First-principles data

vdW-DF2 gives a B-for-C substitution (site 2 of 2) in SnC₃O₈ (#5) (1 out of 6) (remark: doubtful: it includes the strain energy of another functional's geometry) a ΔE_sub of -3.69 eV.
r²SCAN+rVV10 predicts that a Ga-for-Zn substitution (site 2 of 2) in MgHg₃Zn₂O₆ (#156) (1 out of 6) has a ΔE_sub of -1.72 eV.
GGA-PBE predicts that a substitutional As impurity in C (#227) (1 out of 54) has a ΔE_sub of 10.10 eV.
rev-vdW-DF2 predicts that V substituting for Ta in TaWS3Te (P3m1) (1 in 4) has a ΔE_sub of 0.59 eV.
rev-vdW-DF2 gives an Al-for-Zn substitution in Cd₂ZnS₃ (#156) (1 out of 4) (remark: doubtful: it includes the strain energy of another functional's geometry) a ΔE_sub of 0.21 eV.
PBE+D3(BJ) gives a Cl-for-S substitution (site 5 of 6) in Mo₄S₆SeTe (#156) (1 out of 18) a ΔE_sub of 1.20 eV.
PBE+D3(BJ) gives a Ga-for-In substitution in ZnInAlS₄ (#160) (1 out of 4) (remark: doubtful: it includes the strain energy of another functional's geometry) a ΔE_sub of 0.30 eV.
PET-MAD-S 1.6 (machine-learned potential) predicts that Ta substituting for Zr in ZrCuSiAs (P4/nmm) (1 in 8) has a ΔE_sub of 1.57 eV.
GGA-PBE predicts that W substituting for Mo in MoGeSi (I4mm) (1 in 9) has a ΔE_sub of 0.56 eV.
r²SCAN predicts that C substituting for B (next to 4 As) in InB2PAs2 (P3m1) (1 in 8) has a ΔE_sub of 2.93 eV.
GGA-PBE gives a Mo-for-Ta substitution in TaV₄Cr (#216) (1 out of 4) a ΔE_sub of 0.42 eV.
GGA-PBEsol predicts that a Pd-for-Cu substitution (site 1 of 3) in Ag₃Cu₃AlSn (#6) (1 out of 12) (remark: doubtful: it includes the strain energy of another functional's geometry) has a ΔE_sub of -0.85 eV.
r²SCAN predicts that a Ge-for-Ga substitution in GaAlAsSb (#25) (1 out of 8) has a ΔE_sub of 1.31 eV.
r²SCAN gives a Ta-for-Ti substitution in B1 TiC (1 out of 16) a ΔE_sub of 0.06 eV.
SevenNet-l3i5 (machine-learned potential) gives a P-for-Se substitution in a sheet of Sn₂PtS₄Se₂ (1 out of 6) a ΔE_sub of 0.61 eV.
PBE+D3(BJ) gives a Sb-for-Nb substitution in NbWS₂Se₂ (#187) (1 out of 4) a ΔE_sub of 3.89 eV.
GGA-PBEsol gives a P-for-Sn substitution (next to 1 Si and 3 Sn) in ordered Sn₀.₄Si₀.₆ (#12) (1 out of 12) a ΔE_sub of -0.40 eV.
PET-OMat-S (machine-learned potential) predicts that Nb substituting for Hf in HfVS4 (P-3m1) (1 in 4) (remark: doubtful: it includes the strain energy of another functional's geometry) has a ΔE_sub of 1.58 eV.
r²SCAN+SOC predicts that a P-for-Si substitution (next to 1 Ge and 3 Sn) in ordered Si₀.₅Ge₀.₂₅Sn₀.₂₅ (#160) (1 out of 14) (remark: doubtful: it includes the strain energy of another functional's geometry) has a ΔE_sub of 0.09 eV.
r²SCAN predicts that a P-for-O substitution in Ba₂OI₂ (#72) (1 out of 10) has a ΔE_sub of 5.78 eV.
SevenNet-0 (machine-learned potential) predicts that an In-for-Al substitution in Co₃RhAl₄ (#229) (1 out of 16) has a ΔE_sub of 1.92 eV.
GGA-PBE gives Te substituting for S in W2SSe3 (P3m1) (1 in 4) (remark: doubtful: it includes the strain energy of another functional's geometry) a ΔE_sub of 1.32 eV.
MS2 gives an As-for-Ge substitution (site 2 of 3) in ordered Ge₀.₃Si₀.₇ (#160) (1 out of 9) (remark: doubtful: it includes the strain energy of another functional's geometry) a ΔE_sub of 0.66 eV.
LDA predicts that a Ga-for-Ge substitution (site 3 of 3) in ordered Sn₀.₂₅Ge₀.₃₇₅Si₀.₃₇₅ (#156) (1 out of 12) (remark: doubtful: it includes the strain energy of another functional's geometry) has a ΔE_sub of 0.06 eV.